formula & symmetry & system & method & remark & result \\
\hline
RuH(PF$_{3}$)$_{4}$_ads → Ru(PF$_{3}$)$_{4}$_ads + H_ads on aluminum-terminated RuAl(100) & - & - & optB88-vdW//rev-vdW-DF2 & the same calculation in rev-vdW-DF2 missed its lab check; only an estimate, as no saddle converged & transition-state energy relative to the adsorbed reactant 0.03 eV \\
aqueous reaction in which the HO$_{2}$⁻ anion oxidizes the silicon–germanium bond of the SiGe model cluster SiH(GeH$_{3}$)(OH)-GeH$_{3}$ & - & 3 additional explicit water molecules, 1 M etchant, stepwise oxidation & B3LYP-D4/C-PCM & this method missed its lab check; ωB97M-V's barriers for Ge and SiGe are far above those from measured etch rates & Gibbs free energy increase at 25 °C between the two points that define the ωB97M-V barrier 48.2 kJ/mol \\
gas-phase electron-impact dissociative ionization ZnI + e⁻ → Zn⁺ + I + 2e⁻ & - & - & ωB97M-V//ωB97X-D3(BJ) & not checked against measurements & thermochemical threshold E$_{th}$(0 K) 10.41 eV \\
reaction of [TiOF$_{2}$(OH)$_{2}$]²⁻ with HF in water to give [TiOF$_{3}$(OH)]²⁻ and H$_{2}$O & - & - & PBE0-D3(BJ)/SMD//B3LYP-D4 with 12 explicit outer waters & not checked against measurements, and ωB97M-V/SMD's mean absolute error on binding constants is 1.8 log units & base-10 logarithm of the equilibrium constant at 25 °C 6.1 \\
β-trisilicon tetranitride & No. 176 & As substituting for N, charge state -1, total spin 1/2, N site with CN = 3 (avg. N–Si 1.74 Å), point group ≈ C1 & r²SCAN on HSE06 geometries & this charge is never the stable one & integrated spin density summed over all As sites 0.00 electrons; integrated spin density summed over all N sites 0.36 electrons; integrated spin density summed over all Si sites 0.64 electrons \\
Si(100)-(2×1):Cl with one Cl per dimer atom & - & reaction MoO2Cl2 → MoOCl* + O* + Cl* (in which further bonds part too, opening one of the surface's Si-Si bonds, with one of its O inserted into a bond of the surface), 1.18 nm² periodic slab, gas held at 10 Pa & transition-state theory on rev-vdW-DF2//r²SCAN+rVV10 & this method missed its lab check on sticking probabilities; a lower path may exist; a structure isn't fully relaxed; its electronic state is in doubt; other bonds change too; the saddle may be that of another motion; with estimated vibrations & base-10 logarithm of the unimolecular rate constant from the adsorbed state in s⁻¹ at 250 °C -4.7 \\
4H-SiC(11-20) slab with H atoms on the remaining surface sites & - & band of the antisymmetric deformation of SiH3 bonded to C (the lower in wavenumber of 2 such; one mode per cell) at the reacting site after the step SiH4(g) → SiH3* + H* (at two bonded surface atoms (bare Si and bare C)), slab model with a cell area of 1.1 nm² & PBEsol & not checked against measurements; the product may have lower forms; rough, from few k-points & IR intensity per cell summed over both in-plane directions 34 km/mol \\
SiCl$_{2}$I$_{2}$ on Ni-terminated δ-Ni$_{2}$Si(100), indexed with b < a < c & - & - & r²SCAN+rVV10//rev-vdW-DF2 & the same calculation in rev-vdW-DF2 missed its lab check; some starts fell apart, so it may be short-lived & adsorption energy ΔE$_{ads}$ (exothermic negative) -1.88 eV; reaction energy of formation from gaseous HCl, SiH$_{4}$, HI and H$_{2}$ -4.86 eV \\